| formula | symmetry | case | functional | result |
|---|---|---|---|---|
| calcium magnesium sulfide CaMgS$_{2}$ | Cmcm | (001) surface, 8.2 Å thick film | PBEsol | ionization potential 5.1 eV |
| Zr$_{5}$Ge$_{3}$N | P6$_{3}$/mcm | P substitutional on N ($\mathrm{P_{N}}$), site fraction 1/4 | r2SCAN | density of states within about 0.4 eV of the Fermi level 0.426 states/eV per atom |